DFT results

Compound	Space group	Functional	Result
Au3CuMg4Sn4	P-43m	PBE	density 7.604 g/cm³; mean distance to the nearest neighbour 2.734 Å; lattice constant a 6.446 Å; mean distance from Cu to its 8 nearest neighbours 2.734 Å; mean distance from Au to its 8 nearest neighbours 2.812 Å
Ge4PbSi2Sn	Pm	PBE	density 5.261 g/cm³; mean distance to the nearest neighbour 2.501 Å; lattice constant a 7.286 Å; lattice constant b 4.202 Å; lattice constant c 7.350 Å; β of the conventional cell 109.4 °